First-principles data

At the r2SCAN-D4//ωB97X-D3(BJ) level, the gas-phase ion-pair formation e⁻ + HfCp(NMe2)3 → Hf(NMe2)3⁺ + Cp⁻ + e⁻ (remark: not checked against measurements) shows a 0 K thermochemical threshold energy of 7.68 eV. According to r2SCAN-D4//ωB97X-D3(BJ), the reaction BBr2(g) + e⁻ → BBr⁺(g) + Br⁻(g) + e⁻ (remark: not checked against measurements) has a 0 K thermochemical threshold energy of 9.21 eV. At the B2GP-PLYP-D3(BJ)//ωB97X-D3(BJ) level, the gas-phase dissociative electron attachment e⁻ + ZrCp(NH2)3 → ZrCp(NH2)2 + NH2⁻ (remark: not checked against measurements) shows a 0 K thermochemical threshold energy of 3.41 eV. At the B2GP-PLYP-D3(BJ)//ωB97X-D3(BJ) level, the gas-phase dissociative electron attachment e⁻ + MnO(OH)2 → MnO(OH)⁻ + OH (remark: not checked against measurements; the double hybrid and the other functionals disagree; spin-contaminated) shows a 0 K thermochemical threshold energy of 0.44 eV. According to ωB97M-V//ωB97X-D3(BJ), the gas-phase dissociative ionization e⁻ + GeF(dmamp) → Ge(dmamp) + F⁺ + 2 e⁻ (dmamp: 1-dimethylamino-2-methyl-2-propoxo) (remark: not checked against measurements) has a 0 K thermochemical threshold energy of 23.20 eV. At the r2SCAN-D4//ωB97X-D3(BJ) level, the gas-phase dissociative ionization e⁻ + MoCl3(NEt2) → MoCl3⁺ + NEt2 + 2 e⁻ (remark: not checked against measurements) shows a 0 K thermochemical threshold energy of 11.66 eV. At the r2SCAN-D4//ωB97X-D3(BJ) level, the gas-phase dissociative ionization e⁻ + MoCpMe → MoCp + CH3⁺ + 2 e⁻ (remark: not checked against measurements) shows a 0 K thermochemical threshold energy of 12.98 eV. According to B2GP-PLYP-D3(BJ)//ωB97X-D3(BJ), the reaction RuBr(CO)2(g) + e⁻ → Ru(CO)2⁻(g) + Br(g) (remark: not checked against measurements) has a 0 K thermochemical threshold energy of 1.86 eV. At the r2SCAN-D4//ωB97X-D3(BJ) level, the gas-phase dissociative ionization e⁻ + AlMe2Et → AlMe2 + C2H5⁺ + 2 e⁻ (remark: not checked against measurements) shows a 0 K thermochemical threshold energy of 11.25 eV. According to B2GP-PLYP-D3(BJ)//ωB97X-D3(BJ), the gas-phase dissociative ionization e⁻ + GeH3(NEt2) → GeH3⁺ + NEt2 + 2 e⁻ (remark: not checked against measurements) has a 0 K thermochemical threshold energy of 10.92 eV. According to r2SCAN-D4//ωB97X-D3(BJ), the gas-phase dissociative ionization e⁻ + Ru(PhEt)(chd) → Ru(chd)⁺ + PhEt + 2 e⁻ (PhEt: ethylbenzene, chd: 1,3-cyclohexadiene) (remark: not checked against measurements) has a 0 K thermochemical threshold energy of 9.27 eV. According to CCSD(T)//ωB97X-D3(BJ), the gas-phase dissociative ionization e⁻ + SiCpH3 → SiCpH2⁺ + H + 2 e⁻ (remark: not checked against measurements) has a 0 K thermochemical threshold energy of 10.06 eV. At the ωB97M-V//ωB97X-D3(BJ) level, the gas-phase dissociative electron attachment e⁻ + FeCpH(CO)2 → FeCp(CO)2⁻ + H (remark: not checked against measurements; the double hybrid and the other functionals disagree) shows a 0 K thermochemical threshold energy of 1.58 eV. According to r2SCAN-D4//ωB97X-D3(BJ), the gas-phase dissociative ionization e⁻ + WO2(OiPr)2 → WO(OiPr)2⁺ + O + 2 e⁻ (remark: not checked against measurements) has a 0 K thermochemical threshold energy of 13.99 eV. At the ωB97M-V//ωB97X-D3(BJ) level, the gas-phase dissociative electron attachment e⁻ + SiF2(NEtMe) → SiF(NEtMe) + F⁻ (remark: not checked against measurements) shows a 0 K thermochemical threshold energy of 0.98 eV. At the B2GP-PLYP-D3(BJ)//ωB97X-D3(BJ) level, the gas-phase dissociative electron attachment e⁻ + Sn(NEtMe)2 → Sn(NEtMe)⁻ + NEtMe (remark: not checked against measurements) shows a 0 K thermochemical threshold energy of 2.00 eV.